DFT results

Within DD-RSH-CAM, interstitial Si in γ-InSe (R3m) is found to have a distance from the Si atom to its nearest neighbour, Se (charge +2) of 2.72 Å and a distance from the Si atom to its nearest neighbour, Se (charge 0) of 2.38 Å.
Within HSEsol, the (O<sub>i</sub>–O<sub>i</sub>) defect complex in bixbyite In<sub>2</sub>O<sub>3</sub> (Ia-3) (in its lowest form at each charge) (remark: not checked against measurements) is found to have a lowest principal value of the elastic dipole (positive if it expands the crystal) (charge 0) of 12.6 eV, a middle principal value of the elastic dipole (positive if it expands the crystal) (charge 0) of 18.9 eV and a highest principal value of the elastic dipole (positive if it expands the crystal) (charge 0) of 22.5 eV.
Within harmonic transition-state theory on RPBE//rev-vdW-DF2, CH<sub>2</sub>C(CH)OH(a) → CH<sub>2</sub>C(CH)O(a) + H(a) on the Ru(0001) facet is found to have a log10 of the forward rate constant in s⁻¹ (200 °C) of 6.2, a log10 of the forward rate constant in s⁻¹ (300 °C) of 7.4, a log10 of the forward rate constant in s⁻¹ (400 °C) of 8.2 and a log10 of the backward rate constant in s⁻¹ (300 °C, per site at unit coverages) of 5.4.
an isolated Rb⁰–La⁰ atom pair (lowest electronic state found, spin-unrestricted) was studied in scalar-relativistic Hartree-Fock (remark: unlike r2SCAN's), where its net number of unpaired spins (0.9 Å apart) equals 2, its net number of unpaired spins (1.5 Å apart) equals 4 and its net number of unpaired spins (1.6 Å apart) equals 4.
The point defect C<sub>O</sub> in m-ZrO<sub>2</sub> (charge +3, spin 1/2, on the O site with 3 Zr at a mean 2.09 Å, about C1 symmetry, nucleus: Zr with 6 O at 2.06 to 2.21 Å and 1 C at 2.33 Å, 2.33 Å from the atom with the most spin) was studied in PBEsol on HSE06 geometries (remark: the isotropic part is numerically unsure by about 3 MHz; the isotropic part lacks core polarization), where its isotropic ⁹¹Zr hyperfine coupling a equals 4.62 MHz.
Mode I cleavage on (110) in ZnSe (F-43m) (cut between atomic planes 2.00 Å apart, with Zn and Se outermost on both sides) was studied in PBEsol on rescaled r2SCAN geometries (remark: not checked against measurements), where its relaxed work of separation (both faces together, in the 1×1 cell) equals 0.827 J/m², its rigid work of separation (both faces together, unrelaxed) equals 1.564 J/m² and its peak traction (in rigid separation, estimated at r2SCAN's peak opening) equals 11.3 GPa.
the acetic acid attack in water that cleaves the Si–O bond of a Si(OSiH<sub>3</sub>)<sub>2</sub>(OH)-OSiH<sub>3</sub> cluster used to model SiO<sub>2</sub> (3 further explicit waters, etchant at 1 mol/L, associative path) was studied in ωB97M-V/SMD//B3LYP-D4 (remark: this method missed its lab check), where its Gibbs energy barrier at 25 °C (largest rise from the reactants or any minimum reached first) equals 79.2 kJ/mol, its log10 of the Eyring rate per bond in s⁻¹ (25 °C, 1 mol/L of etchant) equals -1.1 and its log10 of the second-order Eyring rate constant per bond in L mol⁻¹ s⁻¹ (25 °C, dilute limit) equals -1.1.
Within r2SCAN+rVV10, the ZrB<sub>2</sub>(0001)/w-AlN(0001)/ZrB<sub>2</sub>(0001) junction in short circuit with B termination of both electrodes (8 cation planes thick, AlB2-type ZrB2 strained to fit the film, abrupt single-domain model) (remark: the same calculation in HSE06 missed its lab check) is found to have an electron barrier (interface that the polarization points away from) of 2.10 eV, an electron barrier (interface that the polarization points toward) of 3.50 eV, a hole barrier (interface that the polarization points away from) of 2.87 eV and a hole barrier (interface that the polarization points toward) of 1.47 eV.
C6* (chain) → CCCC* + C2* on Rh(111) (chain-C6: a chain of bare carbon atoms) was studied in optB88-vdW//rev-vdW-DF2 (remark: the same calculation in rev-vdW-DF2 missed its lab check), where its activation barrier from the adsorbed reactant equals 1.74 eV.
Within RPBE, interstitial B at the coincidence interface of C54 TiSi2(001) with Si-terminated 3C-SiC(111) (one solute atom per 0.59 nm², matched at 3:7 surface cells, rotated by 10.7°, SiC strained by 1.6% and 1%, with a the shortest axis and c the longest) (remark: not checked against measurements; an idealized interface, with no sites tried inside the SiC) is found to have a segregation energy from an interstitial site in bulk TiSi2 (negative if bound) (most stable site) of -0.33 eV.
the gas-phase dissociative electron attachment e⁻ + AlMe2(nBu) → AlMe(nBu) + CH3⁻ was studied in PBE0-D3(BJ)//ωB97X-D3(BJ) (remark: not checked against measurements), where its thermochemical threshold energy at 0 K equals 3.47 eV.
an unsupported w-ZnO(0001) film (P6_3mc, 7 cation layers) (bare) was studied in r2SCAN+rVV10 (remark: not checked against measurements), where its mean bond length of O bound to 4 cations (at the polarization's positive face) equals 1.96 Å and its mean Bader charge of O bound to 4 cations (at the polarization's positive face) equals -1.28 e.
Within ωB97M(2) with measured sublimation enthalpies, the reaction MoCp(CO)2(NO)(g) + 4 HCOOH(g) → Mo(s) + 11 CO(g) + 13/2 H2(g) + 1/2 N2(g) (remark: the same calculation in ωB97M-V missed its lab check) is found to have a reaction enthalpy at 298 K of 5.82 eV.
Within r2SCAN+rVV10, a free-standing (101) slab of polar orthorhombic (Pca21) HfO<sub>2</sub> with 4 cation layers (polar axis c, with 1 × (OH⁻ added on the positive face and H⁺ added on the negative face) per 36 Å² cell) (remark: not checked against measurements) is found to have a change from the bulk in the spacing between cation layers 1 and 2 (counted from the polarization's positive face) of -12.0 %, a change from the bulk in the spacing between cation layers 2 and 3 (counted from the polarization's positive face) of 7.3 % and a change from the bulk in the spacing between cation layers 3 and 4 (counted from the polarization's positive face) of -12.7 %.
Within rev-vdW-DF2, CH<sub>2</sub>CN on N/Ti-terminated TiN(100) is found to have a net Bader charge on the adsorbate of -0.66 e, a work function change on adsorption (one adsorbate per 1.07 nm²) of 0.46 eV and a highest harmonic wavenumber of the adsorbate of 3057 cm-1.
an extra Ti atom in amorphous Ti42Si8N50 (relaxed from the largest voids, mean over sites) was studied in RPBE on r2SCAN geometries (remark: the same calculation in r2SCAN missed its lab check; a learned potential made the glass; single hops understate the barrier to diffusion), where its barrier of the easiest single hop equals 1.40 eV and its solution energy at the easiest hop's saddle (against bulk Ti) equals 0.14 eV.
The point defect Cl<sub>i</sub> in TiAl<sub>2</sub> (Cmmm) (with the a axis shorter than b) was studied in GGA-PBEsol (remark: not checked against measurements; a host atom left its site as it relaxed), where its formation energy relative to that of Cl's most stable site (extreme Al-rich limit, where a native defect costs no energy) equals 2.36 eV, its formation energy relative to that of Cl's most stable site (extreme Ti-rich limit, where a native defect costs no energy) equals 1.43 eV and its formation energy relative to that of Cl's most stable site (chemical potentials midway between their two extremes) equals 1.63 eV.
the aqueous cleavage of the Si-Cl bond of Si(OSiH3)2(OH)-Cl (a cluster model of SiO2 with leftover Cl) by acid hydrolysis with H3O⁺ (3 further explicit waters, etchant at 1 mol/L, associative path) was studied in B3LYP-D4/C-PCM (remark: this method missed its lab check; probably too high, as the hydronium must stay beside the bond), where its Gibbs energy rise at 25 °C (between the two points that set ωB97M-V's barrier) equals 74.2 kJ/mol.
An O atom (bonded to 2 Ga and 1 Zn; 2.75 Å from the defect) at an O vacancy (charge +2; the missing O was bonded to 1 In, 1 Ga and 1 Zn; nearest metals In at 2.3 Å, Zn at 2.5 Å, Ga at 2.7 Å, In at 3.4 Å and In at 3.5 Å) in In-Ga-Zn oxide (amorphous, 1:1:4 metal atomic ratio) was studied in LAK on r2SCAN geometries (remark: such values missed their lab check; a learned potential made the glass), where its quadrupole coupling C_Q of ¹⁷O equals -4.35 MHz.
the aqueous equilibrium [Sn(H2O)5]²⁺ + C2H2N3⁻ ⇌ [Sn(C2H3N3)(OH)(H2O)2]⁺ + 2 H2O (ligand, in any protonation state: 1,2,4-triazole) was studied in ωB97M-V/SMD//B3LYP-D4 with 12 explicit outer waters (remark: this method missed its lab check; the method's mean absolute error on like measurements is 1.8 log units), where its log10 of the binding constant at 25 °C equals 7.8 and its standard Gibbs energy of reaction at 25 °C equals -44.6 kJ/mol.
The etch step (*O)2SiF2 + H2O(g) → (*O)SiF2(OH) + *OH (H2O breaking the Si-O back bond; once the site has reacted with 1 HF) on F-terminated α-cristobalite SiO<sub>2</sub>(101) (4.9 F nm⁻²) (1.63 nm² cell) was studied in r2SCAN+rVV10 (remark: this method missed its lab check on barriers; a lower path may exist), where its activation barrier (from the adsorbed state) equals 1.14 eV, its transition-state energy (relative to the separated reactants) equals 0.82 eV, its reverse barrier equals 0.89 eV and its overall barrier (largest rise from any state to a later one) equals 1.14 eV.
the gas-phase protolysis Rh(CH2CHCHCH2)Cp + N2H4 → Rh(CH2CHCHCH2)(NH2NH) + CpH was studied in CCSD(T)//ωB97X-D3(BJ) (remark: the same calculation in ωB97M-V missed its lab check on transition metals' reaction enthalpies), where its reaction enthalpy at 298 K equals 146.4 kJ/mol.
Within r2SCAN+rVV10, the reaction SiH2Cl2(g) → SiHCl2* + H* (dissociative adsorption) at the two atoms of one dimer (bare Si and bare Si) on clean Si(001)-2x1, one Ga in the nearest non-bonded like site of the top layer (2.36 nm² cell) is found to have a length of the new Si-Si bond in the product of 2.32 Å and a length of the new H-Si bond in the product of 1.49 Å.
Within RPBE//rev-vdW-DF2, VBr3 (R-3) (remark: not checked against measurements; open d shells are described poorly without a U) is found to have an energy of formation (from solid V and Br₂ gas) of -0.87 eV per atom.
Within ωB97M-V//r2SCAN+rVV10, Hf(OtBu)4 adsorbed on hydroxylated α-Al2O3(0001), with 15.3 bridging OH per nm² (coverage 0.73 per nm², intact) (remark: not checked against measurements) is found to have an adsorption energy (negative if bound) of -1.22 eV.
Within rev-vdW-DF2//r2SCAN+rVV10, the reaction Cl* → Cl(g) (desorption of a radical) at a surface Si atom at a step's edge on otherwise hydrogen-terminated 4H-SiC(000-1) surface with steps one bilayer high (a neighbouring Si bears H, 2.62 nm² cell) (remark: not checked against measurements) is found to have a desorption energy of 4.79 eV.
Within ωB97M(2)//PBE0-D3(BJ), the gas-phase reaction Ru(dmap)3 → Ru(dmap)2 + dmap (dmap: 1-dimethylamino-2-propoxo) (remark: not checked against measurements; a ground state's spin is unsure) is found to have a bond dissociation enthalpy at 298 K of 300.6 kJ/mol.
Within ωB97M-V//PBE0-D3(BJ), the gas-phase reaction Pt(acac)2 + HF → PtF(acac) + Hacac (acac: acetylacetonato) (remark: not checked against measurements) is found to have a reaction enthalpy at 298 K of 190.7 kJ/mol, a Gibbs energy of reaction at 298 K and 1 bar of 166 kJ/mol, a Gibbs energy of reaction at 500 K and 1 bar of 148 kJ/mol and a Gibbs energy of reaction at 700 K and 1 bar of 130 kJ/mol.
Within HSE06 on r2SCAN geometries, a Ga atom (neighbours O at 1.85, 1.86 and 1.90 Å; nearest metal Ga at 2.87 Å; 1.68 Å from the defect) with the most spin in its sphere at an O vacancy (charge +1; the missing O was bonded to 3 Ga; nearest metals Ga at 1.7 Å, Ga at 2.0 Å, Ga at 2.3 Å, Ga at 3.1 Å and Ga at 3.6 Å) in amorphous Ga2O3 (remark: a learned potential made the glass; this form is never the stable one in HSE06) is found to have a net s spin on the atom (in its PAW sphere) of 0.102 electrons, a net p spin on the atom (in its PAW sphere) of 0.101 electrons and a net d spin on the atom (in its PAW sphere) of 0.017 electrons.
the gas-phase dissociation SiMe3(NHSiMe3) → SiMe2(NHSiMe3) + CH3 was studied in CCSD(T)//ωB97X-D3(BJ) (remark: not checked against measurements), where its bond dissociation energy at 0 K equals 3.93 eV.
Rh<sub>5</sub>Y (P6/mmm) (r2SCAN structure) was studied in r2SCAN + Boltzmann transport with a constant mean free path (remark: not checked against measurements), where its transverse orbital magnetoresistance Δρ/ρ (averaged over three axes, with field times mean free path at 100 T nm) equals 3.7 %, its transverse orbital magnetoresistance Δρ/ρ (averaged over three axes, with field times mean free path at 1000 T nm) equals 64 %, its longitudinal orbital magnetoresistance Δρ/ρ (averaged over three axes, with field times mean free path at 100 T nm) equals 1.8 % and its longitudinal orbital magnetoresistance Δρ/ρ (averaged over three axes, with field times mean free path at 1000 T nm) equals 23 %.
Within rev-vdW-DF2, the reaction Ta(NH2)Cp(CO)* → Ta(NH2)(Cp)* + CO* on N-terminated ε-TaN(10-11) is found to have a Ta-C distance in the transition state (breaking bond) of 3.33 Å, a magnitude of the transition state's imaginary frequency (rigid slab) of 163 cm-1, a net Bader charge on the adsorbate in the transition state of -0.59 e and a zero-point correction to the forward barrier of -0.05 eV.